DFT-r2SCAN predicts that CuFe4Nb2Ti3As5 in I-4m2 has a density ρ of 7.30 g/cm³, a decomposition energy ΔE_d (compound minus competing phases) of 146 meV atom⁻¹ and an atomization energy per atom of 4.74 eV atom⁻¹.
DFT-r2SCAN predicts that WMg3ON3 in Pm-3m has a plasma energy (minimum over polarisation directions) of 5.07 eV, a second-highest principal plasma energy divided by the highest of 1, an α_sol (flat surface) of 45 %, a daylight transmittance at a film thickness of 10 nm of 88 %, a LSPR quality factor −ε′/ε″ (λ = 633 nm) of 0.00 and an optical reflectivity at a wavelength of 633 nm of 1 %.
r2SCAN+rVV10 gives Ca2SnO4 in Pbam (temperature: 300) a maximum directional lattice thermal conductivity at room temperature from the Boltzmann transport equation with r2SCAN of 18.54 W/m·K, an average LTC at room temperature excluding isotope scattering, from r2SCAN Boltzmann transport calculations of 12.80 W/m·K, a four-phonon scattering rate of heat-carrying phonons normalized to their total rate at room temperature (Boltzmann equation, r2SCAN functional) of 5.1 %, a mean free path above which phonons carry half of the heat at room temperature (Boltzmann transport, r²SCAN) of 37.8 nm, a lattice thermal conductivity κ_a at room temperature from r2SCAN BTE calculations of 9.64 W/m·K and a lattice thermal conductivity along the b axis at room temperature (BTE, r2SCAN) of 9.52 W/m·K.
Boltzmann equation in the hybrid HSE06, with Be's mass set to 87.6 gives BeB4S7 in C2 (temperature: 300, mass of: Be, mass: 87.6) a HSE06 Boltzmann-transport mean phonon thermal conductivity at room temperature with mass substitution on one element of 25.34 W/m·K, a lattice thermal conductivity along the most conductive direction at room temperature from the Boltzmann transport equation (HSE06, atomic mass of one element changed) of 26.87 W/m·K, a smallest principal value of the HSE06 BTE lattice thermal conductivity tensor at room temperature with the mass of one element artificially altered of 24.55 W/m·K, a HSE06 BTE anisotropy factor of κ_lat (max/min over directions) at room temperature with the mass of one atomic species changed of 1.09, an average isotopically pure lattice thermal conductivity at room temperature (BTE, HSE06, atomic mass of one element changed) of 25.78 W/m·K and a mean frequency-normalised phonon broadening at room temperature from HSE06 Boltzmann transport with one element's atomic mass artificially changed of 0.48 %.
Meep, on r2SCAN with the gap of HSE06 predicts that Ir8V2Nb3Ta3Ge8 in P-4 (remark: a lower bound) has a wire-grid PER at 365 nm of 67.6 dB.
DFT-r2SCAN gives Ta4GeSi7 in P3212 a ħω_p (minimum over directions) of 2.88 eV, a largest principal plasma frequency of 3.88 eV, a ρλ product of 23.4 10⁻¹⁶ Ω m², a ρλ figure of merit along the optimum axis of 21.8 10⁻¹⁶ Ω m², a product of bulk resistivity and mean free path along the least favourable axis of 27.3 10⁻¹⁶ Ω m² and an rms electron velocity at the Fermi level of 4.34 10⁵ m/s.
DFT-r2SCAN gives ScNa4As in I4/mmm a density ρ of 1.81 g/cm³, a decomposition energy ΔE_d (compound minus competing phases) of 38 meV atom⁻¹, an atomization energy per atom of 2.36 eV atom⁻¹ and an electronic DOS g(E_F) of 0.40 per eV per atom.
r2SCAN+D4 gives IrGaSe3 in R3m a formation enthalpy of -0.5 eV atom⁻¹.
DFT-HSE06 gives ULi3F6 in Cmcm a largest local moment of 2.55 μB, a saturation magnetization of 0.33 T and an energy of the lowest non-ferromagnetic order relative to the ferromagnetic state of 0.0 meV per magnetic atom.
DFT-HSE06 gives CuGeSiAs3 in Cc a formation enthalpy of -0.1 eV atom⁻¹.
DFT-r2SCAN gives SnLaNa in F-43m a G of 16 GPa and a Young's modulus of elasticity of 41 GPa.
r2SCAN+rVV10 predicts that InScCuS4 in Imma has a cell volume per atom of 20 A^3/atom.